Computed values

pristine W(110), reaction HfCp2Me2 → Hf(C5H5)2Me* + Me* (HfCp2Me2 = bis(cyclopentadienyl)dimethylhafnium) at a full inhibitor layer of (dimethylamino)trimethylsilane (bound by SiMe3(NMe2) → SiC5H14N* + ½ H2; 2.0 per nm²), supercell area of 1.48 nm²
functional: rev-vdW-DF2//r2SCAN+rVV10
remark: not checked against measurements; the inhibitors move aside, over an unknown barrier
ΔE$_{TS}$ (vs. separated reactants): 1.39 eV
transition-state energy relative to the adsorbed state: 1.96 eV
transition-state destabilization by the inhibitor (positive if raised), inhibited minus uninhibited surface at their respective best sites: 3.27 eV

a-Si$_3$N$_4$ with 4.3 NH$_2$/nm² and 4.3 NH/nm², reaction N-H* + Ru(acac)3 → N-Ru(acac)2* + Hacac (Ru(acac)3 = tris(acetylacetonato)ruthenium) at a full inhibitor layer of acetic acid (bound by AcOH + NH2* → C2H3O2* + NH3; 4.3 per nm²), less one molecule per cell,, supercell area of 1.16 nm²
functional: optB88-vdW//r2SCAN+rVV10
remark: not checked against measurements; from a constrained structure, not a true saddle; its edge-sharing tetrahedra may be unusually reactive; one patch of a glass that a learned potential made; the slab has a lower form
ΔE$_{TS}$ (vs. separated reactants): 1.13 eV
transition-state energy relative to the adsorbed state: 2.68 eV
transition-state destabilization by the inhibitor (positive if raised), inhibited minus uninhibited surface at their respective best sites: 0.98 eV

a-Al$_2$O$_3$ with a surface OH coverage of 7.2 per nm², reaction [C2H3O2]* + Mo(C6H6)2 → [C2H3O2]Mo(C6H6)* + C6H6 at a full inhibitor layer of acetic acid (bound by AcOH + OH* → C2H3O2* + H2O; 5.4 per nm²), less one molecule per cell,, supercell area of 1.11 nm²
functional: optB88-vdW//r2SCAN+rVV10
remark: not checked against measurements; a lower path may exist; a structure isn't fully relaxed; from a constrained structure, not a true saddle; one patch of a glass that a learned potential made; the constraint may raise the top; the reference layer relaxed to a lower form; the slab has a lower form; the true top may be higher
ΔE$_{TS}$ (vs. separated reactants): 1.33 eV

a-SiO$_2$ with a surface OH coverage of 4.1 per nm², reaction MoF6 → MoF5* + F* at a full inhibitor layer of (dimethylamino)trimethylsilane (bound by SiMe3(NMe2) + H* → SiC3H9* + C2H7N; 2.8 per nm²), supercell area of 1.45 nm²
functional: HSE06-D3(BJ)//r2SCAN+rVV10
remark: not checked against measurements; from a constrained structure, not a true saddle; includes a rearrangement of the surface; one patch of a glass that a learned potential made; the slab has a lower form
ΔE$_{TS}$ (vs. separated reactants): 0.84 eV
transition-state energy relative to the adsorbed state: 1.21 eV

pristine Ru(0001), reaction [C5H6O2]H* + Ru(EtCp)(dmpd) → [C5H6O2]Ru(EtCp)* + Hdmpd (Ru(EtCp)(dmpd) = (2,4-dimethylpentadienyl)(ethylcyclopentadienyl)ruthenium) at a full inhibitor layer of acetylacetone (enol) (bound by Hacac → C5H7O2* + ½ H2; 2.5 per nm²), supercell area of 1.57 nm²
functional: optB88-vdW//r2SCAN+rVV10
remark: not checked against measurements; the top may be a constrained point on the way into the layer
ΔE$_{TS}$ (vs. separated reactants): 0.96 eV

a-HfO$_2$ with a surface OH coverage of 6.7 per nm², reaction [C5H7O2]* + Ru(tmm)(CO)3 → [C5H7O2]Ru(tmm)(CO)2* + CO (Ru(tmm)(CO)3 = tricarbonyl(trimethylenemethane)ruthenium) at a full inhibitor layer of acetylacetone (enol) (bound by Hacac + OH* → C5H7O2* + H2O; 3.3 per nm²), less one molecule per cell,, supercell area of 1.19 nm²
functional: r2SCAN+rVV10
remark: not checked against measurements; an unconfirmed saddle; one patch of a glass that a learned potential made
ΔE$_{TS}$ (vs. separated reactants): 1.64 eV
transition-state energy relative to the adsorbed state: 2.16 eV

pristine Cu(111), reaction HfCp(NMe2)3 → C11H22HfN3* + H* (by C-H scission; HfCp(NMe2)3 = (cyclopentadienyl)tris(dimethylamido)hafnium) at a full inhibitor layer of 2,2,6,6-tetramethyl-3,5-heptanedione (enol) (bound by Hthd → C11H19O2* + ½ H2; 1.3 per nm²), supercell area of 1.48 nm²
functional: r2SCAN+rVV10
remark: not checked against measurements; the inhibitors move aside, over an unknown barrier
ΔE$_{TS}$ (vs. separated reactants): 0.15 eV
transition-state energy relative to the adsorbed state: 1.12 eV
transition-state destabilization by the inhibitor (positive if raised), inhibited minus uninhibited surface at their respective best sites: 0.80 eV

a-TiO$_2$ with a surface OH coverage of 4.1 per nm², reaction O-H* + HfCl4 → O-HfCl3* + HCl at a full inhibitor layer of pyridine (bound by pyridine + H* → C5H6N*; 1.4 per nm²), supercell area of 1.46 nm²
functional: optB88-vdW//r2SCAN+rVV10
remark: not checked against measurements; from a constrained structure, not a true saddle; includes a rearrangement of the surface; one patch of a glass that a learned potential made; the reference layer relaxed to a lower form
ΔE$_{TS}$ (vs. separated reactants): -1.19 eV
transition-state energy relative to the adsorbed state: 0.43 eV
transition-state destabilization by the inhibitor (positive if raised), inhibited minus uninhibited surface at their respective best sites: 0.20 eV

PSG with a 1:8 P:Si atomic ratio (modeled as Si$_{32}$P$_4$O$_{74}$), reaction P-O + HF → P-F + H-O of one molecule with one P-O bond, at a representative 1.57 Å P–O bond, attacked P coordinated by 4 O, leaving O by 1 P and 1 Si, P–O–Si angle 132°
functional: rev-vdW-DF2 on r2SCAN+rVV10 geometries
remark: barely checked against measurements; the glass is a bond-switching model; other bonds change too; probably about 0.2 eV too low, to judge by coupled cluster on molecules; the highest of 2 saddles; the H passes by way of another atom; a higher saddle may lie on the way
relative TS energy ΔE$_{TS}$ (w.r.t. the gas-phase reactant and guest-free glass): 0.95 eV
reaction barrier measured from the molecule's most stable state beside the bond: 1.13 eV

pristine Mo(110), reaction Mo(NtBu)2(NMe2)2 → Mo(NtBu)2(NMe2)* + NMe2* (Mo(NtBu)2(NMe2)2 = bis(tert-butylimido)bis(dimethylamido)molybdenum) at a full inhibitor layer of butanethiol (bound by BuSH → C4H9S* + ½ H2; 5.9 per nm²), supercell area of 1.54 nm²
functional: optB88-vdW//r2SCAN+rVV10
remark: not checked against measurements; a surface atom is drawn up, over an unknown barrier; its electronic state is in doubt; the top may be a constrained point on the way into the layer
ΔE$_{TS}$ (vs. separated reactants): 6.99 eV
transition-state destabilization by the inhibitor (positive if raised), inhibited minus uninhibited surface at their respective best sites: 11.01 eV

clean (100) surface of TiN, reaction Mo(NtBu)2(NMe2)2 → Mo(NtBu)2(NMe2)* + NMe2* (Mo(NtBu)2(NMe2)2 = bis(tert-butylimido)bis(dimethylamido)molybdenum) at a full inhibitor layer of butylphosphonic acid (bound by BuPO3H2 → PC4H10O3* + ½ H2; 5.6 per nm²), less one molecule per cell,, supercell area of 1.78 nm²
functional: optB88-vdW//r2SCAN+rVV10
remark: not checked against measurements; from a constrained structure, not a true saddle
ΔE$_{TS}$ (vs. separated reactants): 6.29 eV
transition-state energy relative to the adsorbed state: 7.35 eV
transition-state destabilization by the inhibitor (positive if raised), inhibited minus uninhibited surface at their respective best sites: 8.91 eV

W native oxide, modeled as a-WO$_3$ with 4.1 OH/nm², reaction [C2H3O2]* + Ru(tmm)(CO)3 → [C2H3O2]Ru(tmm)(CO)2* + CO (Ru(tmm)(CO)3 = tricarbonyl(trimethylenemethane)ruthenium) at a full inhibitor layer of acetic acid (bound by AcOH + OH* → C2H3O2* + H2O; 3.4 per nm²), supercell area of 1.46 nm²
functional: rev-vdW-DF2//r2SCAN+rVV10
remark: not checked against measurements; an unconfirmed saddle; one patch of a glass that a learned potential made
ΔE$_{TS}$ (vs. separated reactants): 1.38 eV
transition-state energy relative to the adsorbed state: 2.02 eV

porous organosilicate glass (SiCOH) with two methyl groups to three Si (modelled as Si27C18O45H54), reaction Si-O + HCl → Si-Cl + H-O of one molecule with one Si-O bond, at one 1.62 Å bond picked as typical, with the attacked Si bonded to 3 O and 1 C, and the leaving O to 2 Si at an angle of 141° to the bond
functional: r2SCAN on r2SCAN+rVV10 geometries
remark: barely checked against measurements; the glass is a bond-switching model; probably about 0.2 eV too low, to judge by coupled cluster on molecules
relative TS energy ΔE$_{TS}$ (w.r.t. the gas-phase reactant and guest-free glass): 1.31 eV
reaction barrier measured from the molecule's most stable state beside the bond: 1.53 eV